Simulation summary

## amorphous InGaZnO4 (cooled at 3 K/ps), Zn atom (bonded to 4 O; 2.58 Å from the defect) at interstitial H (charge +1; as a hydroxyl; nearest metals Zn at 2.6 Å, Ga at 2.6 Å, Zn at 2.7 Å, In at 2.8 Å and In at 3.2 Å)
HSE06 on r2SCAN geometries results
remark: such values missed their lab check; a learned potential made the glass; includes a lasting rearrangement of the glass; the sign means little, as η is near 1
quadrupole coupling C_Q of ⁶⁷Zn: -24.8 MHz